First-principles data

* FeMo2(11-20) slab (P-3m1), d_slab = 6.5 Å: DFT (PBEsol) N(E) within ~0.2 eV of E_F 1.017 states/eV per atom, spin polarisation near the Fermi level -15.79 %, maximum atom-resolved spin moment 2.426 μ_B
* Ge2P2Te (P-3m1), free-standing 2D crystal, 2-layer: PBE+D3(BJ) N(E) within ~0.2 eV of E_F 0.404 states/eV per atom
* Nb3Mo4(110) slab (C2/m), d_slab = 13.1 Å: DFT (PBEsol) N(E) within ~0.2 eV of E_F 0.748 states/eV per atom
* Ti, (0001)-oriented film, about 12 Å thick, with tantalum in place of the outermost titanium: DFT (r2SCAN) N(E) within ~0.2 eV of E_F 1.501 states/eV per atom
* Ta3Ge4Si2(001) slab (C2), d_slab = 13.4 Å: DFT (r2SCAN) N(E) within ~0.2 eV of E_F 0.596 states/eV per atom
* La2TeI2 (R-3m), free-standing 2D crystal, 1 ML: PBE+D3(BJ) N(E) within ~0.2 eV of E_F 0.496 states/eV per atom
* lautite (CuAsS), (001)-oriented surface, d_slab = 8.2 Å: DFT (PBE) N(E) within ~0.2 eV of E_F 0.541 states/eV per atom
* HfSi(11-20) slab (P63/mmc), d_slab = 3.7 Å: DFT (PBE) (remark: doubtful) N(E) within ~0.2 eV of E_F 0.446 states/eV per atom
* GaSe (P63/mmc): DFT (PBEsol) N(E) within ~0.2 eV of E_F 0.326 states/eV per atom
* Sc2Ni2Sn (P4/mbm): DFT-LDA N(E) within ~0.2 eV of E_F 0.669 states/eV per atom
* HfCoNiSi2 (I-4m2), (100) surface, 5.5 Å film: DFT (PBE) N(E) within ~0.2 eV of E_F 0.938 states/eV per atom, spin polarisation near the Fermi level -6.67 %, maximum atom-resolved spin moment 0.207 μ_B
* AuCu5 (P2/m): DFT (PBE) N(E) within ~0.2 eV of E_F 0.295 states/eV per atom
* PtPd3Ni2Si3 (Amm2): DFT (PBEsol) N(E) within ~0.2 eV of E_F 0.214 states/eV per atom, polycrystalline shear modulus in the Voigt-Reuss-Hill approximation 67.69 GPa, E_Hill 183.5 GPa, ν_H 0.355, longitudinal wave velocity of the polycrystalline aggregate 5.446 km s⁻¹, S-wave velocity of the polycrystalline material 2.579 km s⁻¹
* rutile VO2 (P42/mnm), (100) surface, 4.6 Å film: DFT (PBE) N(E) within ~0.2 eV of E_F 0.419 states/eV per atom, spin polarisation near the Fermi level 99.80 %, maximum atom-resolved spin moment 1.023 μ_B
* NiSi (Pmmn), (001) surface, 4.7 Å film: DFT (PBE) (remark: doubtful) N(E) within ~0.2 eV of E_F 0.347 states/eV per atom
* TiVO4(100) slab (Cmmm), d_slab = 13.0 Å: DFT (PBE) N(E) within ~0.2 eV of E_F 0.273 states/eV per atom, spin polarisation near the Fermi level 99.02 %, maximum atom-resolved spin moment 0.717 μ_B